Compound	Symmetry	Case	lab value	Method	Result
bismuth vanadate	P-4m2	-	BiVO4 (pucherite, Pbcn): density = 6.57 g/cm³	GGA-PBE	lattice constant a 3.459 Å; lattice constant c 6.194 Å; density 7.258 g/cm³; mean distance to the nearest neighbour 2.042 Å; shortest distance from Bi to its first shell of neighbours 2.213 Å; longest distance from Bi to its first shell of neighbours 2.213 Å
K2LiO6Os2	R-3	uniaxial strain ∥ [0001]: -1.6%	-	GGA-PBE	lattice constant a 5.456 Å; lattice constant c 18.11 Å; density 5.994 g/cm³; mean distance to the nearest neighbour 2.159 Å; shortest distance from O to its first shell of neighbours 2.002 Å; longest distance from O to its first shell of neighbours 2.009 Å